| Formula | Symmetry | Method | Remark | Result |
|---|---|---|---|---|
| Au3TeSe3Br | R3m | PET-OMat-S (machine-learned potential) | - | elastic constant C44 3.38 GPa; highest Γ-point phonon frequency of the simulation cell 219.5 1/cm; Poisson's ratio (Voigt–Reuss–Hill average) 0.284 |
| BeCd2ZnS4 | #160 | PET-OMAD-S (machine-learned potential) | - | elastic constant C44 21.02 GPa; Poisson's ratio (Voigt–Reuss–Hill average) 0.341; polycrystalline longitudinal sound velocity 4.810 km s⁻¹; polycrystalline shear wave velocity 2.364 km s⁻¹; θ_D from elastic constants 288.5 K |
| LiFeF6 | #149 | MACE-MPA-0 (machine-learned potential) | - | elastic constant C44 7.90 GPa; Poisson's ratio (Voigt–Reuss–Hill average) 0.366; polycrystalline longitudinal sound velocity 3.983 km s⁻¹; polycrystalline shear wave velocity 1.832 km s⁻¹; θ_D from elastic constants 264.4 K |
| ZrTaTi2Ge2 | P4mm | PET-OMat-S (machine-learned potential) | - | elastic constant C44 80.35 GPa; Poisson's ratio (Voigt–Reuss–Hill average) 0.302 |
| NaLi2YAs2 | #164 | MACE-MPA-0 (machine-learned potential) | - | elastic constant C44 43.85 GPa; Poisson's ratio (Voigt–Reuss–Hill average) 0.199; polycrystalline longitudinal sound velocity 5.138 km s⁻¹; polycrystalline shear wave velocity 3.151 km s⁻¹; θ_D from elastic constants 385.9 K |
| KInSi | #187 | DFT-PBEsol | - | elastic constant C44 9.09 GPa; Poisson's ratio (Voigt–Reuss–Hill average) 0.232; polycrystalline longitudinal sound velocity 4.068 km s⁻¹; polycrystalline shear wave velocity 2.403 km s⁻¹; θ_D from elastic constants 252.7 K |
| BaLaZn2Sn2 | #164 | PET-OMat-S (machine-learned potential) | - | elastic constant C44 26.51 GPa; Poisson's ratio (Voigt–Reuss–Hill average) 0.232; polycrystalline longitudinal sound velocity 3.593 km s⁻¹; polycrystalline shear wave velocity 2.122 km s⁻¹; θ_D from elastic constants 226.6 K |
| BAl2PAs2 | #119 | PET-MAD-S 1.6 (machine-learned potential) | - | elastic constant C44 72.01 GPa; Poisson's ratio (Voigt–Reuss–Hill average) 0.224; theoretical Vickers hardness (H_v, empirical model) 8.733 GPa; polycrystalline longitudinal sound velocity 6.742 km s⁻¹; polycrystalline shear wave velocity 4.021 km s⁻¹; θ_D from elastic constants 496.6 K |
| In2Al4P3Sb3 | #156 | MACE-MPA-0 (machine-learned potential) | - | elastic constant C44 19.90 GPa; Poisson's ratio (Voigt–Reuss–Hill average) 0.331; theoretical Vickers hardness (H_v, empirical model) 3.512 GPa; polycrystalline longitudinal sound velocity 4.716 km s⁻¹; polycrystalline shear wave velocity 2.372 km s⁻¹; θ_D from elastic constants 265.2 K |
| GaBNAs | #187 | PET-OMAD-S+D3(BJ) (machine-learned potential) | doubtful: it relaxed to a cell whose proportions differ from the given one's by over 8% | elastic constant C44 2.10 GPa; Poisson's ratio (Voigt–Reuss–Hill average) 0.309 |
| La6TeS12 | R-3 | PET-OMat-S (machine-learned potential) | - | elastic constant C44 14.16 GPa; Poisson's ratio (Voigt–Reuss–Hill average) 0.372; polycrystalline longitudinal sound velocity 4.149 km s⁻¹; polycrystalline shear wave velocity 1.872 km s⁻¹; θ_D from elastic constants 208.5 K |
| Ti3WAl2 | #164 | EAM (force field) | - | elastic constant C44 26.89 GPa; Poisson's ratio (Voigt–Reuss–Hill average) 0.370; polycrystalline longitudinal sound velocity 5.246 km s⁻¹; polycrystalline shear wave velocity 2.382 km s⁻¹; θ_D from elastic constants 306.7 K |
| Sr3PtO4 | #139 | SOGGA11 | - | elastic constant C44 -10.15 GPa |
| KAlPH | #186 | PET-OMat-S (machine-learned potential) | - | elastic constant C44 22.43 GPa; Poisson's ratio (Voigt–Reuss–Hill average) 0.225; polycrystalline longitudinal sound velocity 6.100 km s⁻¹; polycrystalline shear wave velocity 3.634 km s⁻¹; θ_D from elastic constants 436.4 K |
| HfTiNbCu | P4mm | SevenNet-l3i5 (machine-learned potential) | doubtful: it relaxed to a cell whose proportions differ from the given one's by over 8% | elastic constant C44 40.90 GPa; Poisson's ratio (Voigt–Reuss–Hill average) 0.392; polycrystalline longitudinal sound velocity 4.333 km s⁻¹; polycrystalline shear wave velocity 1.830 km s⁻¹; θ_D from elastic constants 238.2 K |
| Al3Y2GaN6 | #187 | MACE-MPA-0 (machine-learned potential) | - | elastic constant C44 102.8 GPa; Poisson's ratio (Voigt–Reuss–Hill average) 0.309; polycrystalline longitudinal sound velocity 6.715 km s⁻¹; polycrystalline shear wave velocity 3.533 km s⁻¹; θ_D from elastic constants 499.9 K |
| CuAl6Ge2 | #189 | PET-OMAD-S (machine-learned potential) | - | elastic constant C44 26.63 GPa; Poisson's ratio (Voigt–Reuss–Hill average) 0.359; polycrystalline longitudinal sound velocity 5.141 km s⁻¹; polycrystalline shear wave velocity 2.414 km s⁻¹; θ_D from elastic constants 318.4 K |
| Cd4SO3 | #186 | PET-MAD-S 1.6 (machine-learned potential) | - | elastic constant C44 13.55 GPa; highest Γ-point phonon frequency of the simulation cell 461.7 1/cm; Poisson's ratio (Voigt–Reuss–Hill average) 0.434; polycrystalline longitudinal sound velocity 4.235 km s⁻¹; polycrystalline shear wave velocity 1.443 km s⁻¹; θ_D from elastic constants 186.0 K |
| SrVZnF6 | #149 | DFT-PBEsol | - | elastic constant C44 33.56 GPa; largest atomic spin magnetic moment 2.353 Bohr magnetons; Poisson's ratio (Voigt–Reuss–Hill average) 0.362; polycrystalline longitudinal sound velocity 4.963 km s⁻¹; polycrystalline shear wave velocity 2.311 km s⁻¹; θ_D from elastic constants 319.0 K |
| Hg2Zn5S4Se3 | #160 | PET-OMAD-S (machine-learned potential) | - | elastic constant C44 21.74 GPa; Poisson's ratio (Voigt–Reuss–Hill average) 0.329; polycrystalline longitudinal sound velocity 4.048 km s⁻¹; polycrystalline shear wave velocity 2.046 km s⁻¹; θ_D from elastic constants 243.1 K |
| Pt2AuCu | #123 | PET-OMat-S (machine-learned potential) | - | elastic constant C44 47.18 GPa; Poisson's ratio (Voigt–Reuss–Hill average) 0.400; polycrystalline longitudinal sound velocity 3.586 km s⁻¹; polycrystalline shear wave velocity 1.464 km s⁻¹; θ_D from elastic constants 198.5 K |
| CdCo2O3 | P3m1 | DFT-HSE06 | not the ground state | elastic constant C44 23.32 GPa; largest atomic spin magnetic moment 2.606 Bohr magnetons; Poisson's ratio (Voigt–Reuss–Hill average) 0.391; polycrystalline longitudinal sound velocity 5.377 km s⁻¹; polycrystalline shear wave velocity 2.275 km s⁻¹; θ_D from elastic constants 322.9 K |
| In5N2As2Sb | #160 | PET-OMAD-S (machine-learned potential) | - | elastic constant C44 15.44 GPa; Poisson's ratio (Voigt–Reuss–Hill average) 0.364; polycrystalline longitudinal sound velocity 3.756 km s⁻¹; polycrystalline shear wave velocity 1.738 km s⁻¹; θ_D from elastic constants 203.1 K |
| Hg3Mg4Se7 | R3 | PET-OMat-S (machine-learned potential) | - | elastic constant C44 13.22 GPa; highest Γ-point phonon frequency of the simulation cell 276.5 1/cm; Poisson's ratio (Voigt–Reuss–Hill average) 0.343; polycrystalline longitudinal sound velocity 3.502 km s⁻¹; polycrystalline shear wave velocity 1.713 km s⁻¹; θ_D from elastic constants 187.6 K |
| La2Ag3NiAl2 | P3m1 | PET-OMat-S (machine-learned potential) | - | elastic constant C44 24.11 GPa; Poisson's ratio (Voigt–Reuss–Hill average) 0.333; polycrystalline longitudinal sound velocity 3.954 km s⁻¹; polycrystalline shear wave velocity 1.981 km s⁻¹; θ_D from elastic constants 235.9 K |
| BaAu3Si | #107 | SevenNet-l3i5 (machine-learned potential) | - | elastic constant C44 23.21 GPa; Poisson's ratio (Voigt–Reuss–Hill average) 0.363; polycrystalline longitudinal sound velocity 2.896 km s⁻¹; polycrystalline shear wave velocity 1.342 km s⁻¹; θ_D from elastic constants 157.4 K |
| BaSrCu2P2 | #164 | PET-OMAD-S (machine-learned potential) | - | elastic constant C44 39.67 GPa; Poisson's ratio (Voigt–Reuss–Hill average) 0.233; polycrystalline longitudinal sound velocity 4.716 km s⁻¹; polycrystalline shear wave velocity 2.784 km s⁻¹; θ_D from elastic constants 331.4 K |
| ReAlSn | I4mm | PET-OMat-S (machine-learned potential) | - | elastic constant C44 134.5 GPa; Poisson's ratio (Voigt–Reuss–Hill average) 0.218; polycrystalline longitudinal sound velocity 5.207 km s⁻¹; polycrystalline shear wave velocity 3.127 km s⁻¹; θ_D from elastic constants 402.4 K |
| WCu5 | P-62m | PET-OMAD-S (machine-learned potential) | - | elastic constant C44 51.90 GPa; Poisson's ratio (Voigt–Reuss–Hill average) 0.336; polycrystalline longitudinal sound velocity 4.840 km s⁻¹; polycrystalline shear wave velocity 2.404 km s⁻¹; θ_D from elastic constants 349.6 K |
| tetragonal PdO | #131 | DFT-PBEsol | - | elastic constant C44 28.01 GPa; Poisson's ratio (Voigt–Reuss–Hill average) 0.408; polycrystalline longitudinal sound velocity 5.287 km s⁻¹; polycrystalline shear wave velocity 2.081 km s⁻¹; θ_D from elastic constants 304.2 K |
| Cd4SSeTe2 | #156 | DFT-PBEsol | - | elastic constant C44 12.31 GPa; Poisson's ratio (Voigt–Reuss–Hill average) 0.361; polycrystalline longitudinal sound velocity 3.425 km s⁻¹; polycrystalline shear wave velocity 1.595 km s⁻¹; θ_D from elastic constants 171.9 K |
| Ti2Nb4C3 | #164 | PET-OMAD-S (machine-learned potential) | - | elastic constant C44 39.16 GPa; Poisson's ratio (Voigt–Reuss–Hill average) 0.330; polycrystalline longitudinal sound velocity 6.097 km s⁻¹; polycrystalline shear wave velocity 3.068 km s⁻¹; θ_D from elastic constants 430.3 K |